Simulation summary

compound	case	method	remark	result
indium monoarsenide (InAs)	F replacing As (FAs), charge state 0, off-center F resembling a vacancy-interstitial pair, defect density 1e20 cm⁻³	PBEsol (partly with r²SCAN force constants) + T-matrix and Boltzmann transport	the same calculation in r2SCAN missed its lab check; the host's gap nearly or wholly closes in this functional; rough, as an atom is too loosely held to be harmonic	average inverse phonon lifetime due to defects at 0.5 THz 1.2 ns⁻¹; average inverse phonon lifetime due to defects at 1 THz 69 ns⁻¹; average inverse phonon lifetime due to defects at 1.5 THz 63 ns⁻¹; average inverse phonon lifetime due to defects at 2 THz 63 ns⁻¹
P in place of one Ru atom 2.3 Å below the stepped Ru(10-15) surface	-	BEEF-vdW on rescaled rev-vdW-DF2 geometries	the same calculation in rev-vdW-DF2 missed its lab check on pure metals	ΔE for host + PH3(g) → host with P in place of one Ru + 3/2 H2(g) + Ru(s) -0.28 eV; segregation energy ΔE_seg referenced to a like site 3.9 Å beneath the surface (negative values favour this site) -0.59 eV
B2 CaTl	r2SCAN-relaxed structure	HSE06 + Boltzmann transport with a constant mean free path	not checked against measurements	three-axis average of the transverse orbital MR at a field-mean free path product of 100 T nm 1.6 %; three-axis average of the transverse orbital MR at a field-mean free path product of 1000 T nm 30 %; ordinary (orbital) longitudinal magnetoresistance averaged over three axes at a field–mean-free-path product of 100 T nm 0.38 %; ordinary (orbital) longitudinal magnetoresistance averaged over three axes at a field–mean-free-path product of 1000 T nm 5.1 %
the aqueous equilibrium [WO2(OH)2(H2O)2] + C9H7NO ⇌ [WO2(C9H6NO)(OH)(H2O)] + 2 H2O	ligand, in any protonation state: 8-hydroxyquinolinate	PBE0-D3(BJ)/SMD//B3LYP-D4 with 12 explicit outer waters	not checked against measurements, and ωB97M-V/SMD's mean absolute error on binding constants is 1.8 log units	log K at 25 °C 9.7